- LaIrGa intermetallic (I41md): linear response in PBEsol dimensionless e-ph coupling constant 0.79
- thorium telluride (ThTe) (P-6m2): linear response in PBEsol dimensionless e-ph coupling constant 0.28